DFT results

Calculations on the reaction [C11H19O2]* + Ru(tmm)(CO)3 → [C11H19O2]Ru(tmm)(CO)2* + CO (Ru(tmm)(CO)3 = tricarbonyl(trimethylenemethane)ruthenium) at a full inhibitor layer of 2,2,6,6-tetramethyl-3,5-heptanedione (enol) (bound by Hthd + OH* → C11H19O2* + H2O; 1.4 per nm²) on amorphous SiO2 with 4.1 OH per nm² (1.45 nm² cell) with ωB97M-V//r2SCAN+rVV10 (remark: not checked against measurements; one patch of a glass that a learned potential made; the reference layer relaxed to a lower form; the slab has a lower form) yield a reaction energy with the products still adsorbed, referenced to the separated reactants of 1.19 eV and a reaction energy including product desorption, relative to the separated reactants of 1.20 eV.
With ωB97M-V//r2SCAN+rVV10, we obtain for the reaction [C2H3O2]* + Mo(cht)(CO)3 → [C2H3O2]Mo(cht)(CO)2* + CO (Mo(cht)(CO)3 = tricarbonyl(cycloheptatriene)molybdenum) at a full inhibitor layer of acetic acid (bound by AcOH + OH* → C2H3O2* + H2O; 5.4 per nm²) on amorphous Al2O3 with 7.2 OH per 100 Å² of surface (cell footprint 1.11 nm²) (remark: not checked against measurements; one patch of a glass that a learned potential made; the reference layer relaxed to a lower form; the slab has a lower form) a reaction energy with the products still adsorbed, referenced to the separated reactants of 0.29 eV and a reaction energy including product desorption, relative to the separated reactants of 0.55 eV.
Calculations on the reaction Ni(Cp)* → Ni* + (Cp)* on Al/Ni-terminated NiAl(110) precovered with 2.1 I per nm² (0.94 nm² of surface per periodic cell) with optB88-vdW//rev-vdW-DF2 (remark: this method puts whole depositions too far uphill) yield a reaction energy E_rxn, non-interacting separate adsorbates of 1.10 eV.
With RPBE//rev-vdW-DF2, we obtain for *SiIN(CH3)2 → *SiN(CH3)2 + *I on NbSi2(10-12) (Si-terminated) (remark: not checked against measurements) a reaction energy E_rxn, non-interacting separate adsorbates of -0.79 eV.
Calculations on the elementary step SiFN(CH3)2* + * → SiN(CH3)2* + F* on tetragonal MoSi2(112) with Si termination with r2SCAN+rVV10//rev-vdW-DF2 (remark: not checked against measurements; the surface itself rearranges) yield a reaction energy E_rxn, non-interacting separate adsorbates of 0.10 eV.
With rev-vdW-DF2, we obtain for Zn(C2H5)_ads + MoO2F2_ads → Zn(C2H5)F_ads + MoO2F_ads over Mo(110) (remark: this method puts whole depositions too far uphill) a reaction energy E_rxn, non-interacting separate adsorbates of 0.16 eV.
With RPBE//rev-vdW-DF2, we obtain for the reaction ring-C6* → chain-C6* on Si-terminated MnP-type RhSi(011) (axes b < a < c) (chain-C6: a chain of bare carbon atoms, ring-C6: a ring of bare carbon atoms) (remark: not checked against measurements) a reaction energy E_rxn, non-interacting separate adsorbates of -1.15 eV.
Calculations on the dissociation of adsorbed CH3Br into adsorbed CH3 and Br on the N/Ti-terminated TiN(100) surface with RPBE//rev-vdW-DF2 (remark: not checked against measurements) yield a reaction energy E_rxn, non-interacting separate adsorbates of -1.54 eV.
With HSE06-D3(BJ)//r2SCAN+rVV10, we obtain for the reaction O-H* + MoO2Cl2 → O-MoO2Cl* + HCl (first ligand exchange) on hydroxylated anatase TiO2(001), OH_t density = 4.7 nm⁻² (t = terminal) (cell cross-section 1.28 nm² parallel to the surface) (remark: not checked against measurements) an E_rxn (separated products vs. separated reactants) of -0.34 eV, a reaction energy ΔE, separated reactants → separated products, at the most favorable site found of -0.58 eV, a product-complex energy relative to the separated reactants (products adsorbed, not yet desorbed) of -0.86 eV and a desorption energy of the gaseous product of 0.52 eV.
Calculations on the reaction Al(acac)Cl* → AlCl* + acac* on Al/Sc-terminated Al3Sc(111) (acac: acetylacetonate) with r2SCAN+rVV10//rev-vdW-DF2 (remark: this method puts whole depositions too far uphill) yield a reaction energy E_rxn, non-interacting separate adsorbates of 0.08 eV.
With rev-vdW-DF2, we obtain for Zn(C2H5)F* dissociation into ZnF* and C2H5* on Ru(0001) (remark: this method puts whole depositions too far uphill) a reaction energy E_rxn, non-interacting separate adsorbates of -0.60 eV.
With optB88-vdW//rev-vdW-DF2, we obtain for the dissociation of adsorbed AlClI into adsorbed AlI and Cl on the Al/Co-terminated CoAl(110) surface (remark: this method puts whole depositions too far uphill; a bond is so stretched that an adsorbate may be little more than its pieces) a reaction energy E_rxn, non-interacting separate adsorbates of 0.47 eV.